Task: estimate the r2SCAN+rVV10 result for the band of the Si-H stretch of SiH bonded to three Si (5 modes per cell) at the reacting site before the step Si-H* + Hf(NEtMe)4 → Si-Hf(NEtMe)3* + HNEtMe on fully H-covered Si(111) surface (one terminal H per first-layer Si) (slab model with a cell area of 1.2 nm²).
Answer: average length of the stretching bonds 1.495 Å and longitudinal Cartesian force constant between the bonded atoms 15.9 eV/Å²

Task: estimate the DFT (PBEsol) result for the band of the O-H stretch of weakly hydrogen-bonded OH bonded to Si (one mode per cell) at the reacting site after the step O-H* + SiMe3Cl → O-SiMe2Cl* + CH4 on amorphous SiO2 with 4.1 OH per nm² (1.5 nm² cell) (remark: one small patch, and a learned potential made the glass; the product may have lower forms).
Answer: average length of the stretching bonds 0.989 Å